When KLaGeSe4 [P21] is calculated with r2SCAN+rVV10, the spontaneous polarisation is 8.8 μC/cm², the barrier height for polarisation switching, upper bound is 4.5 meV/atom, the polar well depth ΔE per atom (upper bound) is 4.5 meV/atom, the intrinsic coercive field Ec (upper bound) is 4.4 MV/cm and the energy difference ΔE (non-polar reference minus polar structure) is 4.5 meV/atom.
We ran DFT (r2SCAN) on ScNbO4 [Pnc2] and found that its spontaneous polarisation is 0.4 μC/cm², its barrier height for polarisation switching, upper bound is 46.4 meV/atom, its polar well depth ΔE per atom (upper bound) is 24.0 meV/atom and its energy difference ΔE (non-polar reference minus polar structure) is 24.0 meV/atom.
We ran DFT (r2SCAN) on InScBi2O6 [R3, No. 146] and found that its spontaneous polarisation is 107 μC/cm², its barrier height for polarisation switching, upper bound is 155 meV/atom, its polar well depth ΔE per atom (upper bound) is 27.9 meV/atom, its intrinsic coercive field Ec (upper bound) is 56.0 MV/cm and its energy difference ΔE (non-polar reference minus polar structure) is 27.9 meV/atom.
We ran r2SCAN+rVV10 on CdC2O4·3H2O [P-1, No. 2] and found that its spontaneous polarisation is 0.0 μC/cm².
We ran DFT (r2SCAN) on NaZnO3H3 [P4_2bc, No. 106] and found that its spontaneous polarisation is 45.3 μC/cm², its barrier height for polarisation switching, upper bound is 53.2 meV/atom, its polar well depth ΔE per atom (upper bound) is 53.2 meV/atom, its intrinsic coercive field Ec (upper bound) is 31.0 MV/cm and its energy difference ΔE (non-polar reference minus polar structure) is 53.2 meV/atom.
We ran r2SCAN+rVV10 on Mg5Te4Se [P3m1, No. 156] and found that its spontaneous polarisation is 44.8 μC/cm², its barrier height for polarisation switching, upper bound is 98.8 meV/atom, its polar well depth ΔE per atom (upper bound) is 76.1 meV/atom, its intrinsic coercive field Ec (upper bound) is 41.1 MV/cm and its energy difference ΔE (non-polar reference minus polar structure) is 76.1 meV/atom.
When GdVO3 [Pc] is calculated with r2SCAN+U, the spontaneous polarisation is 57.3 μC/cm² and the barrier height for polarisation switching, upper bound is 16.5 meV/atom.
We ran DFT (r2SCAN) on SiO2 [Cmc2_1, No. 36] and found that its spontaneous polarisation is 0.0 μC/cm², its barrier height for polarisation switching, upper bound is 6.7 meV/atom, its polar well depth ΔE per atom (upper bound) is 6.7 meV/atom and its energy difference ΔE (non-polar reference minus polar structure) is 6.7 meV/atom.
We ran r2SCAN+rVV10 on massicot (PbO) and found that its spontaneous polarisation is 0.0 μC/cm².
We ran DFT (r2SCAN) on MoO3 [Pc, No. 7] and found that its spontaneous polarisation is 96.5 μC/cm², its barrier height for polarisation switching, upper bound is 74.4 meV/atom, its polar well depth ΔE per atom (upper bound) is -14.7 meV/atom, its intrinsic coercive field Ec (upper bound) is 36.2 MV/cm and its energy difference ΔE (non-polar reference minus polar structure) is -10.4 meV/atom.
When ZnTe [F-43m] is calculated with r2SCAN+rVV10, the spontaneous polarisation is 0.0 μC/cm².
When YP3O9 [Cc, No. 9] is calculated with DFT (r2SCAN), the spontaneous polarisation is 1.6 μC/cm², the barrier height for polarisation switching, upper bound is 5.8 meV/atom, the polar well depth ΔE per atom (upper bound) is 5.8 meV/atom, the intrinsic coercive field Ec (upper bound) is 68.9 MV/cm and the energy difference ΔE (non-polar reference minus polar structure) is 5.8 meV/atom.
We ran DFT (r2SCAN) on Nb2Ba2O7 [Cmc2_1, No. 36] and found that its spontaneous polarisation is 33.2 μC/cm², its barrier height for polarisation switching, upper bound is 3.0 meV/atom, its polar well depth ΔE per atom (upper bound) is 3.0 meV/atom, its intrinsic coercive field Ec (upper bound) is 1.5 MV/cm and its energy difference ΔE (non-polar reference minus polar structure) is 3.0 meV/atom.
When KNO3 [R3m] is calculated with DFT (r2SCAN), the spontaneous polarisation is 12.2 μC/cm², the barrier height for polarisation switching, upper bound is 27.5 meV/atom, the polar well depth ΔE per atom (upper bound) is 27.5 meV/atom, the intrinsic coercive field Ec (upper bound) is 38.4 MV/cm and the energy difference ΔE (non-polar reference minus polar structure) is 27.5 meV/atom. Experimentally, it has a spontaneous polarisation of 8 μC/cm² (along [001]).
We ran DFT (r2SCAN) on Rb2NaAl6F21 [C2] and found that its spontaneous polarisation is 3.6 μC/cm², its barrier height for polarisation switching, upper bound is 1.7 meV/atom, its polar well depth ΔE per atom (upper bound) is 1.7 meV/atom, its intrinsic coercive field Ec (upper bound) is 9.3 MV/cm and its energy difference ΔE (non-polar reference minus polar structure) is 1.7 meV/atom.
We ran DFT (r2SCAN) on ZnMgO2 [P3m1, No. 156] and found that its spontaneous polarisation is 56.3 μC/cm², its barrier height for polarisation switching, upper bound is 84.3 meV/atom, its polar well depth ΔE per atom (upper bound) is -38.7 meV/atom, its intrinsic coercive field Ec (upper bound) is 62.7 MV/cm and its energy difference ΔE (non-polar reference minus polar structure) is -38.7 meV/atom.